Simulation summary

We ran HSE06 on BiCu3Mg2O6 [C2/m] and found that its cell volume per atom is 13 Å3/atom.

We ran r²SCAN on FeRuAl4 [F222] and found that its shear modulus is 95 GPa and its modulus of elasticity is 233 GPa.

We ran HSE06 on Ga4CaO7 [C2/c, no. 15] and found that its minimum vertical separation between the two lowest conduction bands near the CBM (HSE06, up to 5 eV) is 2.84 eV.

When Ba5BeB2N6 [I4/mmm] is calculated with r2SCAN+rVV10, the theoretical density is 4.88 g/cm3, the signed distance to the hull of all other phases (positive above) is 18 meV per atom and the cohesive energy of the solid is 5.16 eV/atom.